Density: calculated and measured

### CaB3O4(OH)3·H2O (P21/c)
| source | value | notes |
|---|---|---|
| lab | 2.4194 g/cm³ | colemanite, 298 K, X-ray density, X-ray diffraction |
| lab | 2.42 g/cm³ | colemanite, monoclinic |
| lab | 2.4 g/cm³ | colemanite |
| r²SCAN | 2.45 g/cm³ | calculated |

### chalcopyrite CdGeAs2 (I-42d)
| source | value | notes |
|---|---|---|
| lab | 5.6 g/cm³ | chalcopyrite, pycnometric |
| lab | 5.612 g/cm³ | X-ray |
| HSE06+D3 | 5.73 g/cm³ | calculated |
| GGA-PBE | 5.277 g/cm³ | calculated |
| HSEsol | 5.67 g/cm³ | calculated |
| GGA-PBEsol | 5.564 g/cm³ | calculated |
| r2SCAN+rVV10 | 5.58 g/cm³ | calculated |
| HSE | 5.49 g/cm³ | calculated |
| r²SCAN | 5.5 g/cm³ | calculated |
| r2SCAN+D4 | 5.57 g/cm³ | calculated |

### proustite Ag3AsS3
| source | value | notes |
|---|---|---|
| lab | 5.57 g/cm³ | proustite |
| GGA-PBE | 5.14 g/cm³ | calculated |
| HSE | 5.17 g/cm³ | calculated |
| GGA-PBEsol | 5.737 g/cm³ | calculated |
| r²SCAN | 5.41 g/cm³ | calculated |
| r2SCAN+rVV10 | 5.62 g/cm³ | calculated |

### hexagonal Na3Bi (P63/mmc)
| source | value | notes |
|---|---|---|
| lab | 3.7 g/cm³ | X-ray density |
| r2SCAN+rVV10 | 3.81 g/cm³ | calculated |
| r²SCAN | 3.775 g/cm³ | calculated |
| HSE | 3.75 g/cm³ | calculated |
| GGA-PBE | 3.64 g/cm³ | calculated |
| GGA-PBEsol | 3.786 g/cm³ | calculated |

### K3B6O10Cl (R3m)
| source | value | notes |
|---|---|---|
| lab | 2.428 g/cm³ | calculated from X-ray cell, X-ray diffraction |
| r2SCANh | 2.43 g/cm³ | calculated |
| r²SCAN | 2.42 g/cm³ | calculated |
| GGA-PBE | 2.32 g/cm³ | calculated |

### CuCr2Se4 (Fd-3m)
| source | value | notes |
|---|---|---|
| lab | 5.818 g/cm³ | spinel, ceramic, X-ray density |
| GGA-PBEsol | 6.01 g/cm³ | calculated |
| GGA-PBE | 5.697 g/cm³ | calculated |
| r²SCAN | 5.75 g/cm³ | calculated |
| r2SCAN+rVV10 | 5.83 g/cm³ | calculated |
| DFT-LDA | 6.245 g/cm³ | calculated |

### hexagonal NiSe (P63/mmc)
| source | value | notes |
|---|---|---|
| lab | 7.2 g/cm³ | hexagonal, 298 K |
| r2SCAN+rVV10 | 7.19 g/cm³ | calculated |
| r²SCAN | 7.08 g/cm³ | calculated |
| rev-vdW-DF2 | 7.483 g/cm³ | calculated |
| GGA-PBEsol | 7.755 g/cm³ | calculated |
| GGA-PBE | 7.38 g/cm³ | calculated |
| DFT-LDA | 7.987 g/cm³ | calculated |

### cubic perovskite RbPdF3
| source | value | notes |
|---|---|---|
| lab | 5.2 g/cm³ | cubic perovskite, single crystal, X-ray |
| GGA-PBE | 5 g/cm³ | calculated |
| HSE | 5.1 g/cm³ | calculated |
| r²SCAN | 5.2 g/cm³ | calculated |

### rock-salt PuBi
| source | value | notes |
|---|---|---|
| lab | 11.62 g/cm³ | NaCl type, X-ray density, X-ray diffraction |
| GGA-PBEsol | 12.14 g/cm³ | calculated |
| r2SCAN+rVV10 | 11.2 g/cm³ | calculated |

### spinel Mn2TiO4 (Fd-3m)
| source | value | notes |
|---|---|---|
| lab | 4.482 g/cm³ | β, cubic spinel, quenched to room temperature, pycnometry |
| lab | 4.49 g/cm³ | β, cubic spinel, X-ray density |
| lab | 4.506 g/cm³ | β, cubic spinel, X-ray density |
| r2SCAN+U | 4.53 g/cm³ | calculated |

### defect chalcopyrite CdIn2Se4
| source | value | notes |
|---|---|---|
| lab | 5.54 g/cm³ | β |
| GGA-PBEsol | 5.533 g/cm³ | calculated |
| HSE06+D3 | 5.67 g/cm³ | calculated |
| r2SCAN+rVV10 | 5.46 g/cm³ | calculated |
| r²SCAN | 5.309 g/cm³ | calculated |
| GGA-PBE | 5.138 g/cm³ | calculated |

### TlIO3 (R3m)
| source | value | notes |
|---|---|---|
| lab | 6.8 g/cm³ | trigonal |
| r2SCANh | 6.79 g/cm³ | calculated |
| GGA-PBE | 6.27 g/cm³ | calculated |
| r2SCAN+rVV10 | 7.08 g/cm³ | calculated |
| r²SCAN | 6.79 g/cm³ | calculated |
| HSE | 6.474 g/cm³ | calculated |